tetragonal Ru2Ga3 in I4/mmm
functional: PBEsol
B_0: 192 GPa

cubic Ca3MgO in Pm-3m
functional: r2SCAN
bulk resistivity at room temperature: 15.8 μΩ cm

orthorhombic Ti2V2CN3 in Cmmm
functional: HSE06
remark: without LO-TO splitting
ω_max(Γ): 769 1/cm

AgCuGa2O4 in P-6m2
functional: PBEsol+U
remark: without LO-TO splitting
ω_max(Γ): 717 1/cm